Compound  Symmetry  System  Functional  Remark  Result
triclinic Pt$_5$Cu$_3$  P1  -  r2SCAN  -  lattice constant a 4.688 Å; lattice constant b 4.691 Å; lattice constant c 5.410 Å
monoclinic Ni$_2$AuAgSn$_4$  C2/m  (010) surface plane, 8.2-Å-thick slab  r2SCAN+rVV10  -  calculated band gap 0.00 eV
Sr$_5$Sn$_2$  -  film with its surfaces parallel to the (001) planes, around 8 Å in thickness  PBEsol  -  work function 2.96 eV
GeSSe  P21/c  sheet, 2 layers  rev-vdW-DF2  -  cleavage energy 0.27 J/m²
triclinic Ta$_2$Sn$_3$Se$_{10}$  P$\bar{1}$  bismuth substitutional on tin (site 1 of 2), 1-in-6 replacement  HSE06+D3(BJ)  -  density of states within about 0.4 eV of the Fermi level 0.172 states/eV per atom
orthorhombic Cu$_2$SiSeTe$_2$  Cmc2$_1$  (010) surface plane, 3.5-Å-thick slab  HSE06  -  calculated smallest direct gap 2.153 eV
monoclinic Ga$_3$Al$_5$N$_7$As  Cm  -  BLYP  -  density of states within about 0.4 eV of the Fermi level 0.030 states/eV per atom
tetragonal ordered Sr$_{2.5}$Ca$_{0.5}$Zn$_2$  P4/mmm  -  PBEsol  -  calculated band gap 0.00 eV
orthorhombic AgRh$_3$Pt$_5$  Fmm2  -  vdW-DF-cx  -  density of states within about 0.4 eV of the Fermi level 1.615 states/eV per atom
tetragonal La$_2$IrRh$_3$Ga$_4$  P$\bar{4}$m2  -  HSE06  -  density of states within about 0.4 eV of the Fermi level 0.417 states/eV per atom
hexagonal Nb$_3$Se$_4$  P6$_3$/m  rhodium substitutional on niobium, x_Rh = 8.33%  BEEF-vdW  -  density of states within about 0.4 eV of the Fermi level 0.458 states/eV per atom
cubic HfFe$_4$Pd  F$\bar{4}$3m  neutral antisite hafnium on the iron sublattice, 24-atom supercell  r2SCAN  -  mean outward shift of the defect site's first shell of neighbours 0.070 Å; largest shift of a host atom 0.115 Å
orthorhombic LiCNS  Pnma  neutral sulfur vacancy, 32-site supercell, all Δμ = 0 relative to the elemental phases  mBEEF  doubtful: it includes the strain energy of another functional's geometry  formation energy 1.05 eV
tetragonal CaRhAsF  P4/nmm  neutral arsenic vacancy, 32-atom supercell  r2SCAN  -  density of states within about 0.4 eV of the Fermi level 0.299 states/eV per atom
monoclinic BaSrPtO$_3$  C2/m  -  HSE06  -  shortest distance between two atoms 2.013 Å
tetragonal Sc$_5$As$_4$S  I4/m  (100) surface plane, 8.5-Å-thick slab  r2SCAN+SOC  -  work function 3.84 eV
tetragonal Nb$_2$VPd$_9$  P4/mmm  neutral boron at an interstitial site, 24-site supercell, all Δμ = 0 relative to the elemental phases  r2SCAN  doubtful  formation energy 1.56 eV
orthorhombic Sc$_3$Au$_3$Zn$_2$Sn  Amm2  -  PET-MAD-S 1.6 (machine-learned potential)  -  elastic Debye temperature 261.3 K
rhombohedral Ga$_3$Al$_2$P$_4$Sb  R3m  (11$\bar{2}$0) surface plane, 5.9-Å-thick slab  LDA  -  electron affinity 5.10 eV
HfTiVSe$_6$  -  neutral selenium vacancy (next to 2 Hf and 1 Ti) in a sheet, 27-atom supercell  r2SCAN  doubtful  work function 5.57 eV
HfWTi2O8  -  (100) film, about 10 Å thick ({100} on the underlying tetragonal axes)  HSE06  -  largest spin moment on one atom 0.729 μB
tetragonal VMo$_4$Si$_{10}$  I4/mmm  arsenic substitutional on silicon (site 1 of 5), x_As = 5%  r2SCAN+D3(BJ)-ATM+SOC  -  density of states within about 0.4 eV of the Fermi level 0.166 states/eV per atom
orthorhombic YSc$_2$In$_3$N$_6$  Pmm2  neutral antisite scandium on the indium sublattice (site 3 of 3), 24-site supercell, all Δμ = 0 relative to the elemental phases  LDA  doubtful: it includes the strain energy of another functional's geometry  formation energy -4.15 eV
tetragonal Zr$_8$Cu  I4/mmm  (001) surface plane, 6.3-Å-thick slab  r2SCAN  -  surface energy 1.52 J/m²
cubic NbCoNiAl  F$\bar{4}$3m  -  PBEsol+DMFT  -  largest lasting moment of a d shell in the paramagnet 0.440 μB; largest instantaneous moment of a d shell 1.716 μB
zinc blende ZnS  -  titanium substitutional on zinc, 1-in-16 replacement  MACE-MPA-0 (machine-learned potential)  -  substitution energy 0.07 eV
monoclinic KSnH  P2$_1$/m  (010) surface plane, 6.9-Å-thick slab  r2SCAN+SOC  doubtful: it includes the strain energy of another functional's geometry  surface energy 0.31 J/m²
rhombohedral KRhTe$_2$  R3m  -  r2SCAN  -  elastic constant C33 59.89 GPa; elastic constant C44 19.92 GPa; Poisson's ratio (Hill average) 0.274; longitudinal speed of sound in a polycrystal 3.665 km/s; transverse speed of sound in a polycrystal 2.046 km/s; elastic Debye temperature 222.6 K
monoclinic MgCoGa$_2$  P2$_1$/c  (010) surface plane, 10.7-Å-thick slab  SevenNet-l3i5 (machine-learned potential)  -  surface energy 1.00 J/m²
monoclinic CaNi$_4$Ga$_8$  C2/m  neutral gallium vacancy (10-fold site), 26-atom supercell  r2SCAN  -  mean outward shift of the defect site's first shell of neighbours -0.071 Å; largest shift of a host atom 0.212 Å
hexagonal Cd$_3$S$_2$Te  P6$_3$mc  indium substitutional on cadmium (next to 1 S and 3 Te), 1-in-18 replacement  r2SCAN  -  calculated gap between filled and empty levels 0.000 eV
triclinic NiTeO$_4$  P$\bar{1}$  neutral oxygen vacancy (next to 2 Ni and 1 Te), 36-atom supercell  r2SCANh  -  calculated widest gap near the Fermi level 2.432 eV; calculated gap between filled and empty levels 2.432 eV; net spin moment of the cell 0.000 μB; largest spin moment on one atom 1.719 μB